Calculated properties

Within LDA, (Y, H) co-doped rutile TiO2 (2 Ti-site Y and 2 interstitial H in 8 f.u.) (lowest arrangement found, stress-free, space group Ima2, the ideal rutile cell's axes a ≤ b, single domain at 0 K and fixed strain) (remark: the same calculation in r2SCAN+rVV10 missed its lab check; undoped rutile TiO2 comes out much too soft) is found to have a secant permittivity along c between ±1 MV/cm of 53.2, a c-axis induced polarization at E = 1 MV/cm of 4.62 μC/cm² and a stored energy density U under an electric field of 1 MV/cm along c of 2.31 J/cm³.

Within r2SCAN on r2SCAN+rVV10 geometries, a surface Si atom (bonded to F and 2 O, and to O of the adsorbate; 1.2 Å below the adsorbate-free surface's top heavy atom) beside reacted butanal (inserted into a surface Si-O bond) on amorphous SiO2 with 4.1 F per nm² (coverage 0.69 per nm²) (remark: one small patch, and a learned potential made the glass; the surface is metastable, as it has a lower form; other products may be lower) is found to have a Q_Bader of Si (ground state) of 3.24 e and a q_Bader(Si) with the core hole (hole charge included) of 3.54 e.

O at the Cu(111)/α-Al2O3(0001) coincidence interface with Al-terminated α-Al2O3 (one solute atom per 0.72 nm², matched at 13:4 surface cells, rotated by 13.9°, Al2O3 strained by -4.2% and -4.2%) was studied in RPBE (remark: the same calculation in r2SCAN missed its lab check; an idealized interface, with no sites tried inside the Al2O3; the cell's two interfaces act on each other across the thin layer; the fracture surfaces are metastable), where its Rice-Wang change in work of separation per solute atom, solute on the Al2O3 fracture surface (negative if embrittling) equals 3.29 eV.

Within r2SCAN + defect scattering theory, off-center Al on the La site in cubic LaAl2 (Fd-3m, #227) (remark: not checked against measurements) is found to have a residual resistivity per atomic percent in the dilute limit of 38.1 μΩ cm per at.%.